First-principles data

crystal, system, theory, remark, harmonic normal-mode frequency [cm⁻¹], harmonic frequency with H replaced by D [cm⁻¹]
OH-terminated α-cristobalite SiO2(101) with 4.9 single Si-OH groups per nm², "band of the Si-O stretch of O bonded to Al and Si (mixed with the Al-O stretch of O bonded to Al and Si; one mode per cell) at the reacting site before the step Al-O-H* + HfCl4 → Al-O-HfCl3* + HCl (earlier: AlMe3 monomer binds at O-H and loses Me as CH4, then H2O replaces the grafted group's Me with OH, releasing CH4 (twice)), simulation cell of 1.6 nm²", r2SCAN+rVV10, such values missed their lab check in r2SCAN+rVV10, 1114, 1121